First-principles data

Crystal & Space group & System & Theory & Result \\
\hline
AgNCO & P2$_1$/m & Br$_\text{C}$, sublattice concentration 1/8 & r2SCAN & calculated largest energy gap near the Fermi level 1.986 eV; calculated gap between the highest occupied and lowest unoccupied levels 0.495 eV \\
WRuCu2Al6 & C2 & - & HSEsol & density of states within about 0.4 eV of the Fermi energy 0.351 states/eV per atom \\
AlIn$_2$P$_3$(110) surface & Cmc2$_1$ & 11.9 Å thick & HSE06 & electron affinity (EA) 3.5 eV \\
GaMnNi$_2$(100) surface & I4/mmm & 3.7 Å thick & r2SCAN & density of states within about 0.2 eV of the Fermi energy 0.572 states/eV per atom; spin polarization P close to the Fermi level -9.20 %; largest on-site spin moment 4.119 μB \\